WZn2AgO6 [#1]
functional: DFT-r2SCAN
average Bader volume of Ag: 16.7 Å^3
average Bader volume of Zn: 10.2 Å^3
average Bader volume of W: 8.8 Å^3
average Bader volume of O: 12.7 Å^3